Task: estimate the DFT (PBEsol) result for CMoNTa [No. 156] (P3m1 order with 6% unlike pairs).
Answer: V/N 10.5 A^3/atom

Q: What does PET-OMat-S (machine-learned potential) give for As₈CdLa₄Zn [No. 121] (+1.5% uniaxial strain along [100])?
A: The V/N is 25.1 A^3/atom.